Calculated properties

According to MS-B86bl, tetragonal ZnAgAu2 (P4/mmm) (at a pressure of 6 GPa) has a volume of 15.6 Å³ per atom. At the PET-OMAD-S (machine-learned potential) level, monoclinic Cd4SeTe3 (Pm) (remark: without LO-TO splitting) shows a highest zone-center phonon of 175 cm⁻¹. According to DFT-HSE06, tetragonal Zn2NbTi (P4/mmm) (under uniaxial strain of +2% in the [100] direction) has a density of states within about 0.2 eV of the Fermi level of 0.478 states/eV per atom, a mean Fermi velocity of 5.123 10⁵ m/s, an energy relative to the unstrained cell of 2.803 meV/atom and a uniaxial stress, positive in tension of 2.951 GPa. At the DFT-PBEsol level, tetragonal PtCaSiGe2 (I4mm) (+2.4% (110) biaxial strain) shows a density of states within about 0.2 eV of the Fermi level of 0.323 states/eV per atom, an energy relative to the unstrained cell of 8.553 meV/atom and a mean in-plane stress, positive in tension of 3.097 GPa.